We ran MACE-MPA-0 (machine-learned potential) on Zn2Au3Pd3Ca8 (Fmm2, no. 42) and found that its Voigt–Reuss–Hill shear modulus is 20.02 GPa, its Hill-averaged Young's modulus is 51.85 GPa, its highest Γ-point phonon frequency of the simulation cell is 171.8 cm^-1, its excess enthalpy over a mechanical mixture of Pmm2 Ca4Au3Zn and Pmm2 Ca4Pd3Zn is -5.796 meV atom⁻¹, its Poisson's ratio (Voigt–Reuss–Hill average) is 0.295 and its longitudinal wave speed cL in a polycrystal is 3.512 km s⁻¹.